According to DFT-PBE, BaLi4N2 [I4_1/amd, no. 141] has a CBM effective mass of 0.28 m_0. According to DFT (r2SCAN), an atomically thin sheet of PbSe has an E_vac − E_VBM of 4.5 eV.